Simulation summary

titanium disilicide (TiSi₂) (#225) | DFT (PBE) | lowest q = 0 optical phonon frequency ν_opt (minus sign if imaginary) 187.5 cm-1
scandium lead tantalum oxide ScPb₂TaO₆ (#38) | MACE-MPA-0 (machine-learned potential) | lowest q = 0 optical phonon frequency ν_opt (minus sign if imaginary) 38.94 cm-1
palladium cadmium phosphide PdCdP₄ (#7) | PET-MAD-S 1.6 (machine-learned potential) | lowest q = 0 optical phonon frequency ν_opt (minus sign if imaginary) 60.73 cm-1
3R-molybdenum disulfide, +1.5% (0001) biaxial strain | MACE-MPA-0+D3(BJ) (machine-learned potential) | lowest q = 0 optical phonon frequency ν_opt (minus sign if imaginary) 281.6 cm-1
hafnium titanate (HfTiO₄) (#119), uniaxial strain ∥ [001]: +2% | PET-OMAD-S (machine-learned potential) | lowest q = 0 optical phonon frequency ν_opt (minus sign if imaginary) -53.94 cm-1
GaAlBAs3 (P3m1) | r2SCAN meta-GGA | lowest q = 0 optical phonon frequency ν_opt (minus sign if imaginary) 65.02 cm-1
Cd₂HgSeTe₂ (#119) | DFT (PBEsol) | lowest q = 0 optical phonon frequency ν_opt (minus sign if imaginary) 25.49 cm-1
Li-La-Cd compound Li₂LaCd (#225) | RPBE+D3 | lowest q = 0 optical phonon frequency ν_opt (minus sign if imaginary) 76.36 cm-1
GeSi₁₃ (#160) | MACE-MPA-0 (machine-learned potential) | lowest q = 0 optical phonon frequency ν_opt (minus sign if imaginary) 54.62 cm-1
Pb₃S₂Se (#164), uniaxial strain ∥ [0001]: +0.75% | DFT (PBEsol) | lowest q = 0 optical phonon frequency ν_opt (minus sign if imaginary) 46.11 cm-1
anatase HfO2 (I41/amd) | DFT (PBE) | lowest q = 0 optical phonon frequency ν_opt (minus sign if imaginary) 113.3 cm-1 | one-third of the trace of the high-frequency dielectric tensor 4.080 | long-wavelength index of refraction (isotropic average) 2.020 | extraordinary minus ordinary refractive index -0.023 [measured: HfO2 (phase not stated): electronic permittivity 4 (from refractive index squared), refractive index 2.08 (at 600 nm, 298 K)]
SnSi7C8 (R3m) | DFT (PBE) | lowest q = 0 optical phonon frequency ν_opt (minus sign if imaginary) 78.61 cm-1 | one-third of the trace of the high-frequency dielectric tensor 7.459 | long-wavelength index of refraction (isotropic average) 2.731 | extraordinary minus ordinary refractive index 0.065
CsCl-type ruthenium aluminide, uniaxial strain ∥ [001]: -3% | DFT (PBEsol) | lowest q = 0 optical phonon frequency ν_opt (minus sign if imaginary) 323.1 cm-1
Al2PSb (P-4m2), +1.2% uniaxial strain along [100] | PET-OMat-S (machine-learned potential) | lowest q = 0 optical phonon frequency ν_opt (minus sign if imaginary) 96.07 cm-1
InB2N3 (Cmc21) | DFT (PBEsol) | lowest q = 0 optical phonon frequency ν_opt (minus sign if imaginary) 85.79 cm-1
Na2Li2SSe (R3m) | DFT-LDA | lowest q = 0 optical phonon frequency ν_opt (minus sign if imaginary) 87.15 cm-1
SnSiGe2 (P3m1), +2% biaxial strain in the (0001) plane | DFT (PBE) | lowest q = 0 optical phonon frequency ν_opt (minus sign if imaginary) 51.26 cm-1
Bi2Te3 (R-3m), +1.6% biaxial strain in the (0001) plane | GFN1-xTB (tight binding) | lowest q = 0 optical phonon frequency ν_opt (minus sign if imaginary) 42.73 cm-1
Mo3WS8 (Imm2) | GFN1-xTB (tight binding) (remark: doubtful: it relaxed to a cell whose proportions differ from the given one's by over 8%) | lowest q = 0 optical phonon frequency ν_opt (minus sign if imaginary) 21.60 cm-1
MgAg2 (Immm), -2.25% uniaxial strain along [001], other dimensions held | EAM (force field) (remark: doubtful: it relaxed to a cell whose proportions differ from the given one's by over 8%) | lowest q = 0 optical phonon frequency ν_opt (minus sign if imaginary) 86.95 cm-1
SiC (P-6m2), +1% uniaxial strain along [1-100] | r2SCAN+rVV10 | lowest q = 0 optical phonon frequency ν_opt (minus sign if imaginary) 61.08 cm-1
CdHgSTe (P3m1), +0.8% biaxial strain in the (0001) plane | DFT (PBE) | lowest q = 0 optical phonon frequency ν_opt (minus sign if imaginary) 22.26 cm-1
BTiN₂Cl (#119) | PET-MAD-S 1.6 (machine-learned potential) | lowest q = 0 optical phonon frequency ν_opt (minus sign if imaginary) 119.6 cm-1
SnPtS₃Se (#156), -2.4% (0001) biaxial strain | PBE+D3(BJ) | lowest q = 0 optical phonon frequency ν_opt (minus sign if imaginary) 25.54 cm-1
Ta-Zn compound TaZn₂ (#227) | r2SCAN+SOC | lowest q = 0 optical phonon frequency ν_opt (minus sign if imaginary) 105.0 cm-1
Ba2SrHf3O9 (Pmm2) | MACE-MPA-0 (machine-learned potential) | lowest q = 0 optical phonon frequency ν_opt (minus sign if imaginary) 14.45 cm-1
InGaSe2, sheet, +4% biaxial strain in its plane | PBE+D3(BJ) | lowest q = 0 optical phonon frequency ν_opt (minus sign if imaginary) 41.72 cm-1
HfGe₂Si₃N₈ (#6) | MACE-MPA-0 (machine-learned potential) | lowest q = 0 optical phonon frequency ν_opt (minus sign if imaginary) 80.68 cm-1
cubic perovskite yttrium orthoaluminate | optB88-vdW | lowest q = 0 optical phonon frequency ν_opt (minus sign if imaginary) -59.81 cm-1
In5Al2PAs6 (Imm2) | PET-OMat-S+D3(BJ) (machine-learned potential) | lowest q = 0 optical phonon frequency ν_opt (minus sign if imaginary) 36.63 cm-1
alpha-quartz silica, -2% (0001) biaxial strain | revPBE | lowest q = 0 optical phonon frequency ν_opt (minus sign if imaginary) 120.8 cm-1
Cd₂SSe (#115), +1.5% (001) biaxial strain | Stillinger-Weber (force field) | lowest q = 0 optical phonon frequency ν_opt (minus sign if imaginary) 117.0 cm-1